MACE-MPA-0 (machine-learned potential) gives MgNbAl4 in F-43m a shear modulus (VRH average) of 70.98 GPa, a VRH Young's modulus of 174.7 GPa, an elastic constant C<sub>11</sub> of 198.7 GPa, an elastic constant C<sub>12</sub> of 62.64 GPa, an elastic constant C<sub>44</sub> of 73.01 GPa and a ν<sub>H</sub> of 0.230.

PET-MAD-S 1.6 (machine-learned potential) predicts that ZnMoS<sub>4</sub> in P2/c has a shear modulus (VRH average) of 14.85 GPa, a VRH Young's modulus of 37.91 GPa, a ν<sub>H</sub> of 0.277, a polycrystalline P-wave velocity of 3.567 km/s, a v<sub>t</sub> (polycrystal) of 1.982 km/s and a Debye characteristic temperature from elastic data of 237.4 K.